Within DFT (r2SCAN), TlAuF4 (space group Immm, #71) is found to have an atomic volume of 16.8 Å³/atom.

Within r2SCAN+rVV10, K2PdBr3F3 (space group R3m, #160) is found to have a calculated bandgap energy of 1.47 eV.

Mg2TiO3(TeO3) (space group R-3, #148) was studied in r2SCAN+rVV10, where its ρ equals 4.30 g/cm3, its formation energy with respect to competing phases equals 28 meV per atom and its cohesive energy equals 5.41 eV/atom.

FeBe5 (space group F-43m) (no spin) was studied in DFT (r2SCAN), where its formation energy equals 0.03 eV/atom.

Within DFT (r2SCAN), Zn3SnO2N2 (space group Pm, #6) is found to have a formation energy of -0.82 eV/atom.

Within r2SCAN+rVV10, Sr4OsO6Cl (space group P4/mmm, #123) is found to have an atomic volume of 18.3 Å³/atom.

Na2MnO3 (space group Fddd, #70) was studied in r2SCAN+U, where its ρ equals 4.05 g/cm3 and its formation energy with respect to competing phases equals 13 meV per atom.

Within DFT (r2SCAN), RbClO4 (space group P-3m1, #164) is found to have a r2SCAN-calculated ε_inf of 1.94.

Within r2SCAN+D4, WO3 (space group R3, #146) is found to have a formation energy of -2.33 eV/atom. As measured, WO3 (yellow, P21/c) has a formation enthalpy of -200.8 kcal/mol (298 K).

Within r2SCAN+U, MnCrVO6 (space group P42nm) is found to have an atomic volume of 9.6 Å³/atom.

Within DFT (r2SCAN), LiYPb (space group F-43m, #216) is found to have a ρ of 6.91 g/cm3, a formation energy with respect to competing phases of 212 meV per atom, a cohesive energy of 3.31 eV/atom and a Fermi-level density of states of 0.12 per eV per atom.

Within r2SCAN+rVV10, Mn2FeCl7 (space group P-1, #2) is found to have a calculated bandgap energy of 0.64 eV.

Within DFT (r2SCAN), LiLa3O (space group Pm-3m, #221) is found to have a magnetization M of 0.00 Bohr magnetons per atom.

Within DFT (r2SCAN), Mn2Ni2GeSb (space group I-42d, #122) is found to have an atomic volume of 15.8 Å³/atom.

CsGaO2 (space group Fd-3m, #227) was studied in DFT (r2SCAN), where its atomic volume equals 18.6 Å³/atom.

La2MnAlO6 (space group P2_1/c, #14) (double counting: following, kelvin: 600) was studied in PBEsol+DMFT at 600 K, paramagnetic, where its PM-phase electronic gap within DMFT equals 1.0 eV, its largest persistent on-site moment along one axis in the paramagnetic DMFT solution equals 3.9 Bohr magnetons and its largest instantaneous local magnetic moment along one axis from DMFT equals 3.95 Bohr magnetons.

NaSmSe2 (space group Fd-3m, #227) was studied in DFT (PBE) (remark: 4f moments left out), where its magnetization M equals 0.00 Bohr magnetons per atom.

Within DFT (r2SCAN), LiFePd2 (space group P4/mmm, #123) is found to have an atomic volume of 13.5 Å³/atom.

Within r2SCAN+rVV10, Li2Sr2AlN3 (space group P3m1, #156) is found to have an atomic volume of 13.0 Å³/atom.

Within DFT (r2SCAN), TaTe2Br6 (space group C2/m, #12) is found to have a formation energy of -0.77 eV/atom.

Within DFT (r2SCAN), BaPbUO6 (space group P4/nmm, #129) is found to have an atomic volume of 17.0 Å³/atom.

Within DFT (r2SCAN), Sc2Cl3 (space group Pbam) is found to have a calculated bandgap energy of 0.73 eV.

Within G0W0 with spin-orbit coupling, TlAlO2 (space group Fd-3m, #227) is found to have a calculated bandgap energy of 3.26 eV.

NbHSe2 (space group R3m, #160) was studied in vdW-DF-cx, where its ρ equals 6.33 g/cm3 and its formation energy with respect to competing phases equals -59 meV per atom.

Within hybrid DFT (HSE06), gamma-Li3PS4 is found to have a calculated smallest direct gap of 3.95 eV, a ρ of 1.90 g/cm3 and a formation energy with respect to competing phases of 12 meV per atom.

Within r2SCAN+U+rVV10, KFeO2 (space group P212121) is found to have a ρ of 3.44 g/cm3.

cubic double perovskite Cs2AgCrBr6 was studied in r2SCAN+U, where its ρ equals 4.79 g/cm3 and its formation energy with respect to competing phases equals 11 meV per atom.

quartz-type BPO4 (space group P3_121, #152) (compare: structure) was studied in PBE against the same structure, where its PBE energy above the lower-lying structure in the trial's report equals 41 meV per atom.

BiCdO3 (space group R3, #146) (spin-paired calculation) was studied in r2SCAN+D4, where its formation energy equals -1.20 eV/atom.

Within hybrid DFT (HSE06), Na4GeO4 (space group P-1) is found to have a calculated bandgap energy of 4.66 eV.

Within DFT (PBE), Sr5CaSn3 (space group Imm2, #44) is found to have a calculated smallest direct gap of 0.51 eV.

Within r2SCAN+rVV10, BaMgSiSe4 (space group Ama2, #40) is found to have a ρ of 4.17 g/cm3, a formation energy with respect to competing phases of 10 meV per atom and a cohesive energy of 4.20 eV/atom.